BiNbSe$_4$, freestanding sheet / LDA / a-axis lattice constant: 3.677 Å / b-axis lattice constant: 6.856 Å / average nearest-neighbor distance: 2.610 Å / z$_{max}$ − z$_{min}$ of the atomic positions: 3.197 Å / shortest Bi–neighbor distance in the first coordination shell: 2.833 Å / distance from Bi to its farthest first-shell neighbor: 2.837 Å
ordered W$_{0.5}$Mo$_{0.5}$ in P2/m, monoclinic, +2% equibiaxial strain in (001) / PET-OMAD-S (machine-learned potential) / V/N: 16 Å3/atom
Sn2TiTaO6 in Pmm2, +2% biaxial strain in the (001) plane, other dimensions held / SevenNet-l3i5 (machine-learned potential) / strain energy: 9.806 meV atom⁻¹ / ⟨σ$_∥$⟩ (tension positive): 5.525 GPa
VReS₄ in P3̄m1, No. 164 / PBE+D3(BJ) / V/N: 16 Å3/atom